Calculations on the reaction O-H* + Y(MeCp)3 → O-Y(MeCp)2* + MeCpH (Y(MeCp)3 = tris(methylcyclopentadienyl)yttrium) on a-SiO2 (4.1 OH/nm²) (1.45 nm² supercell) with ωB97M-V//r2SCAN+rVV10 (remark: r2SCAN+rVV10 missed its lab check on barriers; one patch of a glass that a learned potential made; the slab has a lower form) yield an energy barrier with respect to the adsorbed state of 0.81 eV and a transition-state energy relative to the separated reactants of -0.73 eV.